Calculated properties

Crystal	Space group	Method	Result
YZn₃Mn₄O₁₂	Im3̄	r2SCAN+U	average atomic basin volume of yttrium from Bader analysis 11.6 Å³; average atomic basin volume of zinc from Bader analysis 9.3 Å³; average atomic basin volume of manganese from Bader analysis 6.7 Å³; average atomic basin volume of oxygen from Bader analysis 10.8 Å³
Ag₂Ni₂O₅	Fmmm	r2SCAN+U	average atomic basin volume of silver from Bader analysis 14.5 Å³; average atomic basin volume of nickel from Bader analysis 8.5 Å³; average atomic basin volume of oxygen from Bader analysis 10.7 Å³
Li₃Pa₃VSe₈	R3̄m	r²SCAN	average atomic basin volume of lithium from Bader analysis 4.0 Å³; average atomic basin volume of protactinium from Bader analysis 21.4 Å³; average atomic basin volume of vanadium from Bader analysis 12.5 Å³; average atomic basin volume of selenium from Bader analysis 34.5 Å³
Rb₈Sb₂S	Immm	r2SCAN+rVV10	average atomic basin volume of rubidium from Bader analysis 32.5 Å³; average atomic basin volume of antimony from Bader analysis 71.2 Å³; average atomic basin volume of sulfur from Bader analysis 50.6 Å³
wurtzite-stannite Cu2HgGeS4	Pmn21	r²SCAN	average atomic basin volume of copper from Bader analysis 13.9 Å³; average atomic basin volume of mercury from Bader analysis 23.6 Å³; average atomic basin volume of germanium from Bader analysis 13.4 Å³; average atomic basin volume of sulfur from Bader analysis 23.6 Å³
KCuInCl₅	C2/c	r2SCAN+rVV10	average atomic basin volume of potassium from Bader analysis 21.6 Å³; average atomic basin volume of copper from Bader analysis 14.9 Å³; average atomic basin volume of indium from Bader analysis 14.0 Å³; average atomic basin volume of chlorine from Bader analysis 30.9 Å³
CaYbInS₄	Pnma	r2SCAN+rVV10	average atomic basin volume of calcium from Bader analysis 13.6 Å³; average atomic basin volume of ytterbium from Bader analysis 14.4 Å³; average atomic basin volume of indium from Bader analysis 19.1 Å³; average atomic basin volume of sulfur from Bader analysis 32.6 Å³
Ga₂Sn₃Br₈	C2/m	r2SCAN+rVV10	average atomic basin volume of gallium from Bader analysis 25.2 Å³; average atomic basin volume of tin from Bader analysis 24.0 Å³; average atomic basin volume of bromine from Bader analysis 38.8 Å³
Ta₄VMo₃	Pmmm	r²SCAN	average atomic basin volume of tantalum from Bader analysis 16.4 Å³; average atomic basin volume of vanadium from Bader analysis 12.7 Å³; average atomic basin volume of molybdenum from Bader analysis 18.1 Å³
HfNi₂Si₂	I4/mmm	r²SCAN	average atomic basin volume of hafnium from Bader analysis 13.5 Å³; average atomic basin volume of nickel from Bader analysis 12.7 Å³; average atomic basin volume of silicon from Bader analysis 13.9 Å³
Ta₂Nb₂Pd	Fmmm	r²SCAN	average atomic basin volume of tantalum from Bader analysis 17.9 Å³; average atomic basin volume of niobium from Bader analysis 16.4 Å³; average atomic basin volume of palladium from Bader analysis 18.2 Å³
LaPdCuGe2	I-4m2	r²SCAN	average atomic basin volume of lanthanum from Bader analysis 21.6 Å³; average atomic basin volume of palladium from Bader analysis 19.6 Å³; average atomic basin volume of copper from Bader analysis 14.6 Å³; average atomic basin volume of germanium from Bader analysis 19.2 Å³
YPSe₄	P2₁/c	r2SCAN+rVV10	average atomic basin volume of yttrium from Bader analysis 15.4 Å³; average atomic basin volume of phosphorus from Bader analysis 14.4 Å³; average atomic basin volume of selenium from Bader analysis 33.0 Å³
PdPt₆Zn₂	C2/m	r²SCAN	average atomic basin volume of palladium from Bader analysis 14.1 Å³; average atomic basin volume of platinum from Bader analysis 16.6 Å³; average atomic basin volume of zinc from Bader analysis 10.1 Å³
SrHf₄Se₈	R3̄m	r2SCAN+rVV10	average atomic basin volume of strontium from Bader analysis 19.5 Å³; average atomic basin volume of hafnium from Bader analysis 13.5 Å³; average atomic basin volume of selenium from Bader analysis 34.4 Å³
Cs₄BaCa₃F₁₂	Im3̄m	r²SCAN	average atomic basin volume of cesium from Bader analysis 35.0 Å³; average atomic basin volume of barium from Bader analysis 22.6 Å³; average atomic basin volume of calcium from Bader analysis 11.7 Å³; average atomic basin volume of fluorine from Bader analysis 17.1 Å³